{"compound": "tetragonal ordered Zr₀.₅Ti₀.₅O₂", "space_group": "P-42₁m, no. 113", "system": "(100) face, 4.7 Å thick layer", "method": "HSE12", "remark": "doubtful: it includes the strain energy of another functional's geometry", "surface energy γ [J m-2]": 0.94}
{"compound": "Zr5GaSn2", "space_group": "C2/c", "system": "neutral Zr vacancy (15-fold site), 32-atom cell, from the pure elements", "method": "PET-OMat-S (machine-learned potential)", "E_form [eV]": 2.30}
{"compound": "rhombohedral BiSbTe₃", "space_group": "R3m, no. 160", "method": "r2SCAN+D3(BJ)", "calculated lowest direct band-gap energy E_dir [eV]": 0.472}
{"compound": "rhombohedral K₄Au₇Ge₂", "space_group": "R-3m, no. 166", "method": "DFT (PBEsol)", "N(E) within ~0.4 eV of EF [states/eV per atom]": 0.239}
{"compound": "Zr5N2", "space_group": "P-1", "system": "neutral N vacancy, 28-atom cell", "method": "DFT-LDA", "N(E) within ~0.4 eV of EF [states/eV per atom]": 0.789}
{"compound": "monoclinic NbWMoSe₆", "space_group": "Cm, no. 8", "system": "Bi(Se) defect (site 3 of 6), substituted fraction x = 1/18", "method": "rVV10", "N(E) within ~0.4 eV of EF [states/eV per atom]": 0.399}
{"compound": "tetragonal LuSc₃Ni₂Ga₂", "space_group": "I4mm, no. 107", "method": "r2SCAN meta-GGA", "N(E) within ~0.4 eV of EF [states/eV per atom]": 0.554, "mixing energy relative to Sc₂NiGa and Lu₂NiGa in the P4/mmm structure [meV/atom]": 3.550}
{"compound": "monoclinic Sn₄HgSe₅", "space_group": "C2/m, no. 12", "method": "HSE06 hybrid DFT", "calculated E_gap [eV]": 0.00}
{"compound": "Cd2HgZnTe4", "space_group": "Pm", "system": "neutral Hg vacancy, 32-atom cell, from the pure elements", "method": "DFT-LDA", "remark": "doubtful: it includes the strain energy of another functional's geometry", "E_form [eV]": 2.01}
{"compound": "hexagonal Ti₅Si₃O", "space_group": "P6₃/mcm, no. 193", "method": "MACE-MPA-0 (machine-learned potential)", "Voigt–Reuss–Hill shear modulus [GPa]": 86.90, "VRH Young's modulus [GPa]": 223.3, "C11 [GPa]": 329.6, "C12 [GPa]": 125.0, "C13 [GPa]": 102.2, "C33 [GPa]": 255.2}
{"compound": "cubic Fr₂NaInF₆", "space_group": "Fm-3m, no. 225", "method": "HSE06 hybrid DFT", "E_f [eV/atom]": -2.80}
{"compound": "monoclinic WTiSiGe₃", "space_group": "C2, no. 5", "system": "(100) face, 6.3 Å thick layer", "method": "DFT (PBEsol)", "surface energy γ [J m-2]": 1.69}
{"compound": "monoclinic Au₅Cu₇", "space_group": "C2/m, no. 12", "system": "Oᵢ⁰ defect, 36-atom supercell, Au-rich conditions", "method": "BEEF-vdW", "remark": "doubtful: it includes the strain energy of another functional's geometry", "E_form [eV]": 0.31}
{"compound": "FeCo5", "space_group": "Cmmm", "system": "(010) surface, 15.8 Å film", "method": "r2SCAN meta-GGA", "remark": "doubtful", "spin polarization near EF [%]": -57.28}
{"compound": "monoclinic PdGeS₃", "space_group": "C2/m, no. 12", "system": "Bi(Ge) defect, substituted fraction x = 1/6", "method": "r2SCAN+rVV10", "total spin magnetic moment of the cell [μB]": 1, "maximum atom-resolved spin moment [μB]": 0.255}
{"compound": "rhombohedral MgMnIn₄Se₈", "space_group": "R3m, no. 160", "system": "P(Se) defect (next to 4 In), substituted fraction x = 1/16", "method": "DFT-LDA", "remark": "not the ground state", "N(E) within ~0.4 eV of EF [states/eV per atom]": 0.170, "spin polarization near EF [%]": 79.13, "total spin magnetic moment of the cell [μB]": 8.931, "maximum atom-resolved spin moment [μB]": 4.388}
{"compound": "TaCo2Al", "space_group": "Fm-3m", "system": "Ge substituting for Co, 1 in 16", "method": "HSE06 hybrid DFT", "N(E) within ~0.4 eV of EF [states/eV per atom]": 0.137, "spin polarization near EF [%]": 67.14, "total spin magnetic moment of the cell [μB]": 17.04, "maximum atom-resolved spin moment [μB]": 1.463}
{"compound": "tetragonal CaMnFeSi₂", "space_group": "I-4m2, no. 119", "system": "Cr(Fe) defect, substituted fraction x = 1/5", "method": "DFT (PBEsol)", "ΔE_sub [eV]": 0.84}
{"compound": "Na6LaLuAs4", "space_group": "C2/m", "method": "r2SCAN meta-GGA", "directionally averaged hole effective mass (harmonic mean) [m_e]": 0.576}
{"compound": "tetragonal La₂AuGe", "space_group": "P4/mmm, no. 123", "system": "(110) face, 10.3 Å thick layer", "method": "DFT (PBEsol)", "vacuum work function [eV]": 3.26}
{"compound": "Au4Hf2ZrSn4", "space_group": "I-42m", "system": "neutral Zr-on-Sn antisite (site 1 of 2), 33-atom cell", "method": "DD-PBE0", "calculated width of the largest electronic gap close to EF [eV]": 0.396, "calculated energy gap between occupied and unoccupied states [eV]": 0.396}
{"compound": "tetragonal TiAu₃Zn₂", "space_group": "P4/mmm, no. 123", "system": "(110) face, 10.8 Å thick layer", "method": "r2SCAN+D3(BJ)-ATM", "net magnetic moment μ [μ_B/atom]": 0.21}
{"compound": "hexagonal NaTlO₂", "space_group": "P6₃/mmc, no. 194", "system": "Va(O)⁰ defect, 32-atom host supercell, chemical potentials taken from the elemental phases", "method": "HSE06 hybrid DFT", "remark": "doubtful: it includes the strain energy of another functional's geometry", "E_form [eV]": 2.37}
{"compound": "tetragonal CeTeF", "space_group": "P4/nmm, no. 129", "method": "HSE06 hybrid DFT", "net magnetic moment μ [μ_B/atom]": 0.33}